Calculations on TaW3Se8 (space group P-6m2) (+2% uniaxial strain along [11-20]) with MVS yield an electronic DOS in a window of about ±0.4 eV centered on the Fermi energy of 0.187 states/eV per atom.
Calculations on NbTi2Si3C6 (space group P3m1) with r²SCAN+rVV10 yield an electronic DOS in a window of about ±0.4 eV centered on the Fermi energy of 0.246 states/eV per atom.
With SOGGA, we obtain for ScTiHf2Pd12 (space group I4/mmm) an electronic DOS in a window of about ±0.4 eV centered on the Fermi energy of 0.193 states/eV per atom.
Calculations on ordered HfZrCSe0.5S0.5 (space group P-6m2) (P-6m2-type order, 32% pairs of dissimilar atoms) with rSCAN yield an electronic DOS in a window of about ±0.4 eV centered on the Fermi energy of 0.205 states/eV per atom.
With DFT-PBEsol, we obtain for Ta2RuCo (space group P4/mmm) (at 8 GPa) an electronic DOS in a window of about ±0.4 eV centered on the Fermi energy of 0.925 states/eV per atom and a maximum site-projected spin moment of 1.078 μ_B.
With DFT-HSE06, we obtain for La2Fe4AsPN2 (space group Amm2) (spin polarisation off) an electronic DOS in a window of about ±0.4 eV centered on the Fermi energy of 0.352 states/eV per atom and a ΔE relative to the FM-initialized calculation of 1684 meV per Fe atom.
Calculations on C24H12Cl4N4O2S8 (space group P-1) (under 1 GPa) with HSE06+D3(BJ) yield an electronic DOS in a window of about ±0.4 eV centered on the Fermi energy of 0.059 states/eV per atom.
With DFT-PBEsol, we obtain for In4GaAlN3As3 (space group Cm) (under 5 GPa) an electronic DOS in a window of about ±0.4 eV centered on the Fermi energy of 0.184 states/eV per atom.
Calculations on Au6InO8 (space group Fm-3m) with DFT-PBEsol yield an electronic DOS in a window of about ±0.4 eV centered on the Fermi energy of 0.428 states/eV per atom.
With r²SCAN+rVV10, we obtain for ordered Hf0.6Ti0.4Se1.8Te0.2 (space group P3m1) (under uniaxial strain of -4.5% in the [11-20] direction) (remark: doubtful: the average over energy may be far from the value at the Fermi level itself, and can even change the other way) an electronic DOS in a window of about ±0.4 eV centered on the Fermi energy of 0.205 states/eV per atom.
With vdW-DF-C09, we obtain for orthorhombic CV2 (under 2.5 GPa) an electronic DOS in a window of about ±0.4 eV centered on the Fermi energy of 0.648 states/eV per atom.
Calculations on MgIr2Se6 (space group Cmmm) with DFT-PBEsol yield an electronic DOS in a window of about ±0.4 eV centered on the Fermi energy of 0.793 states/eV per atom.
With HSEsol, we obtain for NbHfPt2Se8 (space group C2/m) an electronic DOS in a window of about ±0.4 eV centered on the Fermi energy of 0.205 states/eV per atom.
With DFT-HSE06, we obtain for Fe6C3N2 (space group R-3m) (under 2 GPa) an electronic DOS in a window of about ±0.4 eV centered on the Fermi energy of 0.256 states/eV per atom.
With DFT-r2SCAN, we obtain for ordered Ru3Al2Si0.5Ge0.5 (space group C2/m) (under uniaxial strain of -1% in the [100] direction) an electronic DOS in a window of about ±0.4 eV centered on the Fermi energy of 0.536 states/eV per atom, a ΔE vs. the undeformed cell of 1.405 meV per atom and a longitudinal stress in uniaxial tension (+) or compression (−) of -3.346 GPa.
Calculations on In5BP6 (space group C2/m) with MS0 yield an electronic DOS in a window of about ±0.4 eV centered on the Fermi energy of 0.295 states/eV per atom.
Calculations on Ba3Mn2S6 (space group I4/mmm) (ferromagnetic) with BEEF-vdW yield an electronic DOS in a window of about ±0.4 eV centered on the Fermi energy of 0.298 states/eV per atom, a spin polarization around the Fermi energy of 76.09 % and a maximum site-projected spin moment of 3.562 μ_B.
With DFT-PBEsol, we obtain for TaNb3Co4P4 (space group Pm) (at 6 GPa) an electronic DOS in a window of about ±0.4 eV centered on the Fermi energy of 0.685 states/eV per atom.
With DFT-r2SCAN, we obtain for PdAg6Au2In3 (space group P3m1) an electronic DOS in a window of about ±0.4 eV centered on the Fermi energy of 0.282 states/eV per atom.
With vdW-DF-cx, we obtain for Nb4O5 (space group P42/nmc) an electronic DOS in a window of about ±0.4 eV centered on the Fermi energy of 0.320 states/eV per atom.
Calculations on ordered Sr0.5Ca0.5NbO3 (space group Pmn21) (uniaxially strained by +2.25% along [010], zero transverse strain) with BEEF-vdW yield an electronic DOS in a window of about ±0.4 eV centered on the Fermi energy of 0.322 states/eV per atom.
Calculations on Sc2Mn3Fe (space group P63/mmc) with DFT-PBEsol yield an electronic DOS in a window of about ±0.4 eV centered on the Fermi energy of 1.122 states/eV per atom, a spin polarization around the Fermi energy of 3.24 %, a G_H of 54.74 GPa, a polycrystalline Young's modulus (Hill) of 149.0 GPa, a second-order elastic constant C11 of 252.4 GPa and a second-order elastic constant C12 of 161.8 GPa.
With r²SCAN+rVV10, we obtain for Fe3Al2Si4 (space group Cmcm) an electronic DOS in a window of about ±0.4 eV centered on the Fermi energy of 0.263 states/eV per atom.
With optPBE-vdW, we obtain for Hf2WTiO8 (space group C222) an electronic DOS in a window of about ±0.4 eV centered on the Fermi energy of 0.457 states/eV per atom, a spin polarization around the Fermi energy of 53.44 % and a maximum site-projected spin moment of 0.992 μ_B.